Computed values

Calculations on gaseous ZrCl2(OtBu) (name: (tert-butoxo)dichlorozirconium) with ωB97M-V without VV10//ωB97X-D3(BJ) (remark: not checked against measurements) yield a static electronic polarizability (αxx + αyy + αzz)/3 of 19.2 Å^3.

Calculations on H_i near the SiO2/4H-SiC interface on the polar c-plane faces (1.6 Å into the amorphous SiO2 from interface 1, the Si face, (0001), of 4H-SiC against SiO2, bonded to 1 O at charge +1, bonded to 1 Si at charge -1) with HSE (remark: one site in one model; a metastable level; the H stays a proton, with its electrons on the stack's own atoms; its depth differs with its charge; this method missed its lab check) yield a trap energy ET − EV for the 0/-1 transition, with EV of 4H-SiC of 1.82 eV, a depth of the 0/-1 charge transition level below the conduction band edge of 4H-SiC of 1.32 eV, a Fermi level above the amorphous SiO2 VBM at which charge states 0 and -1 have equal formation energy of 4.07 eV and an EC − Et (0/-1, a-SiO2) of 3.41 eV.

With r2SCAN+rVV10//rev-vdW-DF2, we obtain for the reaction Ta((CH3)3CNH)(NH3)* → Ta(NH3)* + (CH3)3CNH* on N-terminated ε-TaN(10-11) (remark: this method puts whole depositions too far uphill) a reaction energy with each species adsorbed separately of 0.10 eV.

Calculations on Cl/Ru(10-10) (hcp Ru) at 4.3 Cl atoms/nm² after random deposition and annealing (mean of 2 samples, cut with its top layer 0.78 Å above the next, 92 Å² surface cell) with r²SCAN (remark: not checked against measurements) yield a k∥-conserving fraction of electron reflection of 0.65 and a R_inter (fraction of electrons reflected into another band) of 0.58.

With transition-state theory on HSE06-D3(BJ)//r2SCAN+rVV10, we obtain for the reaction GeH2(g) + Cl* → GeH2Cl* (insertion in a surface bond) at a surface Si atom on Cl-covered Si(001)-2×1 (2.36 nm² cell) (remark: not checked against measurements) a log₁₀ of the rate of crossing the barrier from the gas, per free site, in s⁻¹, at p = 1 Torr and T = 400 °C of 4.1, a log₁₀ of the rate of crossing the barrier from the gas, per free site, in s⁻¹, at p = 1 Torr and T = 600 °C of 3.6, a log₁₀ of the rate of crossing the barrier from the gas, per free site, in s⁻¹, at p = 1 Torr and T = 800 °C of 3.3, a log₁₀ of the rate of crossing the barrier from the gas, per free site, in s⁻¹, at p = 1 Torr and T = 1000 °C of 3.1, a common logarithm of the rate constant in s⁻¹ for the adsorbed reactant to cross the barrier at 400 °C of 11.6 and a common logarithm of the rate constant in s⁻¹ for the adsorbed reactant to cross the barrier at 600 °C of 11.8.

Calculations on a V_O in a stack of (010) m-HfO2 between (001) TiN electrodes (N = 9.4×10¹³ cm⁻², 2.2 Å from the electrode's outermost plane at interface 2, site with 4 Hf and 1 Ti bonds) with HSE (remark: one site in one model; not checked against measurements) yield a defect formation energy at the electrode Fermi level, referenced to O2 molecules of 5.76 eV, a ΔE_scav for this O taking an inner N site of the electrode, with the N displaced towards or into the interface, negative if favorable of 6.13 eV, an E_scav(O), this site → pre-existing V_N in the electrode (negative = exothermic) of 1.75 eV and a ΔE_seg of O from this site to the nearer interface (negative = favourable) of -0.03 eV.

With r2SCAN+rVV10, we obtain for the band of the antisymmetric C-H stretch of CH3 bonded to N (the higher in wavenumber of 2 such; 3 modes per cell) at the reacting site after the step N-H* + SiMe2(NMe2)2 → N-SiMe(NMe2)2* + CH4 on β-Si3N4(0001) surface terminated with 6.0 NH2 and 6.0 NH per nm² (cell covering 1.5 square nanometres) (remark: such values missed their lab check in r2SCAN+rVV10; the product may have lower forms) a harmonic vibrational frequency of the band's lowest mode of 3090 1/cm and a maximum harmonic wavenumber among the band's modes of 3102 1/cm.

With DD-r2SCAN + one-dimensional multiphonon theory with HSE06 coupling, we obtain for substitutional Tc on the Hf site in baddeleyite-type HfO₂ (overall spin moment 0 μB when the defect charge is -3, 1 μB when it is -4, metastable arrangement when it is -3) (remark: one charge is never the lowest (negative U); a lower electronic state was found; the repulsion is overstated; such values missed their lab check badly, and real capture can be far faster) a direct NMP electron capture cross section, 300 K, charge state -3 of 2.9e-24 cm².

Calculations on gaseous ZrCl2(OMe)2 (name: dichlorodimethoxozirconium) with B2GP-PLYP-D3(BJ)//ωB97X-D3(BJ) (remark: not checked against measurements) yield a vertical IP of 10.72 eV, an adiabatic ionisation potential (AIP) of 10.08 eV, an adiabatic electron affinity (AEA) of 0.35 eV and a vertical detachment energy of the anion of 1.60 eV.

With HSE06 on r2SCAN geometries, we obtain for a Ga atom (neighbours O at 1.81, 1.83 and 1.85 Å; H at 1.64 Å; nearest metal Zn at 2.74 Å; 1.64 Å from the defect) at an O vacancy holding one H (charge -1; as H on metal; the missing O was bonded to 2 Ga and 1 Zn; nearest metals Ga at 1.8 Å, Ga at 1.9 Å, Zn at 2.4 Å, Zn at 3.1 Å and Zn at 3.3 Å) in amorphous InGaZnO4 of low density (5.24 g/cm³) (remark: such values missed their lab check; a learned potential made the glass; metals trap two of the electrons, and in HSE06 such forms are almost never as stable as charge +1) a gallium-71 quadrupolar coupling C_Q of -9.6 MHz and a ηQ of 0.36.

Calculations on a parallel bilayer of H-WTe2 on H-MoTe2 in AbA AbA stacking (stacking order: bottom → top, anions: uppercase, in-plane lattices: strained to match) with r2SCAN+rVV10 (remark: not checked against measurements) yield a ΔE_tot w.r.t. AbA BcB stacking of 80.98 meV per unit cell, a d_int (distance between the layers' facing atomic planes) of 4.265 Å and an electrostatic potential difference (vacuum above minus vacuum below) of 18.3 mV.

Calculations on wurtzite-type Al0.75Sc0.25N containing Ge at 12.5% of cation sites and charge-balancing cation vacancies at 4.17% of cation sites (zero external stress, single Al28Sc12Ge6N48 SQS cell, concerted ferroelectric switching via layered hexagonal geometry) with LDA (remark: the same calculation in r2SCAN+rVV10 missed its lab check; real films switch at far lower fields) yield a homogeneous-switching coercive field from the path's steepest slope, forward of 15.2 MV/cm and an Ec (intrinsic, max. path slope, backward) of 16.0 MV/cm.

Calculations on the gas-phase oxidative addition of NH3 to CuI to form CuH(NH2)I with r2SCAN-D4//ωB97X-D3(BJ) (remark: the same calculation in ωB97M-V missed its lab check on transition metals' reaction enthalpies; a species has a lower, rearranged form; a species is a high-lying triplet, not what would really form) yield a reaction enthalpy ΔHr (298 K) of 141.4 kJ mol⁻¹.

Calculations on CsCl-type ruthenium aluminide with rev-vdW-DF2 yield a closest Al–Al separation of 2.993 Å, a minimum Al-Ru distance of 2.592 Å and a closest Ru–Ru separation of 2.993 Å.

Calculations on gas-phase BH3(NH3) fragmenting into BH2(NH3) and atomic hydrogen with ωB97M-V//ωB97X-D3(BJ) (remark: not checked against measurements) yield a bond dissociation energy (BDE) at 0 K of 4.37 eV.

Calculations on the gas-phase dissociative ionization e⁻ + Co(CO)2(NO)(CNMe) → Co(CO)(NO)(CNMe)⁺ + CO + 2 e⁻ (CNMe: methyl isocyanide) with B2GP-PLYP-D3(BJ)//ωB97X-D3(BJ) (remark: not checked against measurements) yield an Eth (thermochemical, 0 K) of 7.91 eV.

Calculations on one Mo adatom on Mo(110) with substitutional Sn at x = 0.25 in the first atomic layer with transition-state theory on r2SCAN+rVV10 (remark: not checked against measurements; the added element's arrangement is assumed) yield a jump rate per path along the easiest diffusion direction at 25 °C of 5e-14 s⁻¹, a jump rate per path along the easiest diffusion direction at 100 °C of 8e-09 s⁻¹, a jump rate per path along the easiest diffusion direction at 250 °C of 0.0069 s⁻¹ and a jump rate per path along the easiest diffusion direction at 400 °C of 13 s⁻¹.

With r2SCAN on r2SCAN+rVV10 geometries, we obtain for an N atom (bonded to N and 2 Ti of the surface) of reacted NF3 (split into N (on N and Ti) and 3 × F (on Ti)) on TiN(100) (clean surface) (areal coverage of 0.86 per square nanometer) (remark: other products may be lower) an initial-state Bader charge of N (no core hole) of -0.73 e, a N Bader charge (core-hole state, incl. hole charge) of -0.80 e and an adsorbate Bader electron gain in the core-hole state (overstates charge transfer) of 1.08.

Calculations on one NH3 molecule on free-standing monolayer h-BN with a six-atom hole (one ring) whose 6 rim atoms each carry one H with rev-vdW-DF2 on r2SCAN+rVV10 geometries (remark: r2SCAN+rVV10 missed its lab check on the few such cases measured; the molecule can also react with the sheet) yield a physisorption energy E_phys (negative if exothermic) of -0.216 eV.

Calculations on an O atom (bonded to 3 Ga at 1.83 to 2.22 Å) in amorphous Ga2O3 (pristine, quenched model 4) with r²SCAN (remark: such values missed their lab check; a learned potential made the glass) yield a NQCC C_Q for ¹⁷O of 5.55 MHz and a ηQ of 0.41.

Calculations on V_OH defect (one H inside an O vacancy) in a-In-Ga-Zn-O with In:Ga:Zn = 2:3:1 (at EF = E_CBM, against ½O2 and ½H2) with HISS (remark: a learned potential made the glass; not checked against measurements; some of its traps are shallow in r2SCAN, and may ionise in a larger cell) yield a standard deviation of the formation energy over sites, charge state -1 of 0.61 eV.

With B3LYP-D4/C-PCM, we obtain for the aqueous oxidation of the Ge-H bond of Ge(SiH3)F2-H (a cluster model of SiGe) by peracetic acid (3 further explicit waters, etchant at 1 mol/L, multistep oxidation) (remark: this method missed its lab check; ωB97M-V's barriers for Ge and SiGe are far above those from measured etch rates) a ΔG at 25 °C from the lower to the upper of the two points defining the ωB97M-V barrier of 107.2 kJ mol⁻¹.

With PBEsol + Landauer transport, we obtain for the Σ75 (7-51)[11-2] symmetric tilt grain boundary in fcc Rh (remark: the same calculation in r2SCAN missed its lab check) a RA of 0.300 fΩ m², an electron reflection coefficient R (mean) of 41.0 % and a Landauer conductance per unit area of 1.367 ×10¹⁵ S/m².

Calculations on polar orthorhombic (Pca21) Hf0.5Zr0.5O2 with La on 6.25% of the cation sites, Si on 3.12% of the cation sites and compensating vacancies on 1.56% of the O sites (stress-free, one quasi-random Zr15Hf14La2SiO63 cell, single domain, axis 1 the long one and 3 along the polarization as counted from fluorite) with GGA-PBEsol (remark: not checked against measurements) yield a piezoelectric modulus e33 of -1.05 C/m², a piezoelectric modulus e31 of -0.88 C/m², a piezoelectric modulus e32 of -1.37 C/m², a piezoelectric modulus e15 of 0.07 C/m² and a piezoelectric modulus e24 of 0.78 C/m².

Calculations on the reactant-side complex (gas-phase ligand exchange, Al(CH3)2Cl + Al(C2H5)3 → Al(C2H5)(CH3)2 + Al(C2H5)2Cl) (singlet state) with ωB97X-D3(BJ) yield a ΔS(298 K, 1 bar) relative to separated reactants of -211.8 J/(mol K), a bond length d_Al–Al of the additional intermolecular bond between the reactants of 2.53 Å, a bond order from Mayer analysis of the extra Al···Al contact between the two reacting species of 0.23, a C–Al bond length (additional bond between the reactants) of 2.15 Å, a C–Al Mayer BO (additional inter-reactant bond) of 0.59 and a sum of Hirshfeld charges on the atoms of the first reactant of -0.05 e.

With r²SCAN, we obtain for Al in place of Ru at the RuAl(110) / 3C-SiC(111) (Si-terminated) coincidence interface (antisite on the Ru sublattice at 3.2 Å from the interfacial plane, 1.64 nm² per antisite, 13:20 supercell matching, rotation 16.1°, in-plane strain in SiC of 0.8% and -1.3%) (remark: not checked against measurements; an idealized interface, with no sites tried inside the SiC; the host has moments that may be an artifact) an E_seg relative to a substitutional site in bulk RuAl (negative if bound) of -0.21 eV.

With a collision-limit estimate on r2SCAN-D4//PBE0-D3(BJ), we obtain for the gas-phase reaction PCl2(OMe) → PCl2 + OMe (remark: not checked against measurements) a log10 of an upper bound on the high-pressure rate constant in s⁻¹ at 200 °C of -18.1, a log10 of an upper bound on the high-pressure rate constant in s⁻¹ at 300 °C of -11.6 and a log10 of an upper bound on the high-pressure rate constant in s⁻¹ at 400 °C of -7.1.

With rev-vdW-DF2, we obtain for the band of the Si-O stretch of O bonded to Hf and Si (mixed with the Hf-O stretch of O bonded to Hf and Si; one mode per cell) at the reacting site after the step O-H* + HfCl4 → O-HfCl3* + HCl on α-cristobalite SiO2(101) surface with 4.9 single silanol groups per nm² (cell covering 1.6 square nanometres) (remark: the product may have lower forms) an average length of the bonds undergoing the stretching vibration of 1.631 Å.

With optB88-vdW//rev-vdW-DF2, we obtain for CH adsorbed on Ir(111) already carrying 15.5 Zn adatoms per square nanometre (1.03 nm² of surface per periodic cell) (remark: the same calculation in rev-vdW-DF2 missed its lab check on clean surfaces) a formation energy relative to CH4(g) and H2(g) of 2.75 eV and a shift in adsorption energy vs. the clean surface (positive if weaker) of 2.27 eV.

Calculations on an O vacancy (charge +2; 4.4 Å into the amorphous SiO2 from the interface at the Ga face (0001) of GaN; nearest its centre are O at 0.2 Å, Si at 1.5 Å and Si at 1.8 Å) in a stack of GaN capped with SiO2 on its polar surfaces with PBEsol on HSE06 geometries (remark: atoms' shifts narrowly missed their lab check; one small model of the interface; includes a wider rearrangement of the stack; atoms move off their sites; the defect has rebonded away from its first site) yield an initial-state O 1s BE shift due to the defect for the atom with the 3rd highest of 3 distinct values 3.7 Å from its center of -0.24 eV, a defect-induced O 1s core-level binding energy shift (initial-state approximation, single atom at 3.7 Å from the defect centre, 2nd highest in value of 3 groups there) of 0.11 eV, a change in O 1s binding energy on introducing the defect (initial-state model, single-atom value, highest among 3 kinds of site 3.7 Å from the defect centre) of 0.21 eV, a defect-induced Si 2p core-level binding-energy shift without final-state effects, for an individual atom 3.7 Å from the defect centre of 0.38 eV and a defect-induced O 1s core-level binding-energy shift without final-state effects, for an individual atom 3.9 Å from the defect centre of 0.37 eV.

Calculations on a free-standing 0.43 nm thick (112) film of TaP [I41md] (4 atomic layers, unlike faces with the top one Ta-terminated) with PBEsol + non-self-consistent spin-orbit coupling on rescaled r2SCAN geometries yield an electronic density of states at the Fermi energy, N(EF) of 0.112 states/(eV atom).

With r²SCAN, we obtain for an O atom (bonded to 4 Zn; 2.90 Å from the defect) at an O vacancy holding one H (charge -1; as H on metal; the missing O was bonded to 4 Zn; nearest metals Zn at 1.9 Å, Zn at 2.1 Å, Zn at 2.1 Å, Zn at 2.8 Å and Zn at 3.0 Å) in amorphous multicomponent oxide with In, Ga and Zn cations in a mole ratio of 1:1:4 (remark: such values missed their lab check; a learned potential made the glass; it may ionize in a larger cell; metals trap two of the electrons, and in HSE06 such forms are almost never as stable as charge +1) a NQCC C_Q for ¹⁷O of 0.64 MHz and a ηQ of 0.40.